Crystal	Symmetry	Method	Magnetic moment per atom [μ_B/atom]
Li7Ag5Se6	P-4m2	r²SCAN	0.00
tetragonal yttrium platinum boride YPt<sub>3</sub>B	I4mm	r²SCAN	0.00
orthorhombic LuPO<sub>4</sub> (lutetium phosphate)	Cmcm	GGA-PBE	0.00
monoclinic lanthanum cobalt oxide La<sub>4</sub>Co<sub>2</sub>O<sub>9</sub>	C2	r2SCAN+U	0.00